Calculated properties

## ZnSnSb2 (I-42d), at 2 GPa
DFT-PBEsol results
lowest optical phonon at the zone centre (negative if imaginary): 36.05 cm⁻¹